{"formula": "YPSe4", "sg": "P-1", "case": "(001) surface", "xc": "r2SCAN+rVV10", "surface energy [J/m2]": 0.13}
{"formula": "(02-21)-oriented Al3ReY2 surface", "sg": "R-3m", "xc": "r2SCAN+rVV10", "surface energy [J/m2]": 1.71}